Q: What does r2SCAN ΔSCF on r2SCAN+rVV10 geometries give for a surface W atom (bonded to H and 10 W, and to C of the adsorbate; level with the adsorbate-free surface's top heavy atom) beside intact adsorbed MeCHO on bare W(110) (coverage 0.88 per nm²) (remark: its lab check passed, but had no case like this)?
A: The W 4f7/2 XPS peak position on a Fermi-referenced binding-energy scale calibrated with one measured line is 31.26 eV, the W 4f7/2 BE shift from the substrate signal is -0.13 eV, the initial-state term of ΔEB(W 4f7/2) relative to the substrate line is 0.01 eV and the final-state (screening) contribution to the W 4f7/2 binding energy shift from the substrate line is -0.14 eV.